At the PBEsol (partly with r2SCAN force constants) + T-matrix and Boltzmann transport level, Au on the C site in 4H-silicon carbide in P6₃mc (4H polytype, hexagonal (h) C site, charge +3, no free-carrier scattering, 1e20 defects/cm³, 300 K, relaxation-time approximation) (remark: the same calculation in r2SCAN missed its lab check on dopants that give free carriers; the defect's scattering is probably a little low; from a small supercell, whose images affect the defect strongly) shows a vibrational frequency below which modes carry 50% of the phonon heat flux of 5.3 THz and a MFP at the 50% point of the phonon thermal conductivity accumulation function of 170 nm.